Crystal; Space group; Case; Functional; Remark; Result
tetragonal Cr2Ir3; I4/mmm; -; DFT (r2SCAN); -; average DOS within approximately ±0.2 eV of the Fermi level 0.875 states/eV per atom
monoclinic SrAl2O4; P21; -1% (100) biaxial strain; DFT (PBEsol); doubtful; hole conductivity effective mass (directional harmonic mean) 5.222 m₀
rhombohedral Cd2Zn5S7; R3m; -; mBJ; -; theoretical smallest direct gap 2.893 eV
monoclinic Al5N2As2Sb; Cm; -; DFT (r2SCAN); -; enthalpy of formation -0.59 eV atom⁻¹